Calculated properties

When LiBPbO4 (No. 82) is calculated with PBE, the static k value is 11.4. We ran PBE on Ba2TiSnO6 (No. 225) (+1.5% (110) biaxial strain) and found that its static k value is 46.6.